Calculated properties

Task: estimate the DFT (r2SCAN) result for Ag16Cu8PtO4(PO4)7 [P1] (remark: the magnetic order is undecided).
Answer: net magnetization 0.0 μB/atom

Task: estimate the r2SCAN+rVV10 result for TlHo5Te4 [I4/m] (remark: 4f moments left out).
Answer: net magnetization 0.0 μB/atom

Task: estimate the r2SCAN+rVV10 result for HfTi4N4 [C2/m].
Answer: net magnetization 0.0 μB/atom

Q: What does r2SCAN+rVV10 give for CsGaSe2-mC16?
A: The net magnetization is 0.0 μB/atom.

Task: estimate the DFT (r2SCAN) result for Hf2FeSi2 [C2/m].
Answer: net magnetization 0.0 μB/atom

Task: estimate the DFT (r2SCAN) result for ZrMnFe [Cmcm].
Answer: net magnetization 0.0 μB/atom

Q: What does r2SCANh give for Ag2SiS3 [P21/c]?
A: The net magnetization is 0.0 μB/atom.

Task: estimate the DFT (r2SCAN) result for Ti6ON2 [Pnnm].
Answer: net magnetization 0.0 μB/atom

Task: estimate the r2SCAN+rVV10 result for Sc5Sb4Te [Immm].
Answer: net magnetization 0.0 μB/atom

Q: What does DFT (r2SCAN) give for Ba3Nb2O7 [I4/mmm]?
A: The net magnetization is 0.0 μB/atom.

Q: What does r2SCAN+rVV10 give for FeNb4V3Se20 [Pm] (remark: the magnetic order is undecided)?
A: The net magnetization is 0.2 μB/atom.

Q: What does DFT (r2SCAN) give for Zr3Co2Ge3 [Cmcm] (remark: the magnetic order is undecided)?
A: The net magnetization is 0.0 μB/atom.

Q: What does r2SCAN+U give for trirutile magnesium bismuthate?
A: The net magnetization is 0.0 μB/atom.

Task: estimate the r2SCAN+U result for Pb2Ti3O8 [C2/m].
Answer: net magnetization 0.0 μB/atom

Q: What does DFT (r2SCAN) give for CaPt3Si2 [C2/m]?
A: The net magnetization is 0.0 μB/atom.

Q: What does DFT (r2SCAN) give for Ba2Nb5O9 [P4/mmm]?
A: The net magnetization is 0.0 μB/atom.